Calculated properties

zinc-blende mercury selenide [F-43m, no. 216], temperature: 300 | a constant relaxation time in PBEsol with spin-orbit coupling | thermopower of the undoped material at room temperature: -31 μV K⁻¹